{"compound": "CuSn2Sb", "space_group": "R-3m", "method": "PET-OMat-S (machine-learned potential)", "lowest zone-center optical phonon frequency (negative if imaginary) [1/cm]": 48.85}
{"compound": "Mn4Al3Si", "space_group": "P4/mmm", "method": "PBEsol", "lowest zone-center optical phonon frequency (negative if imaginary) [1/cm]": 126.7}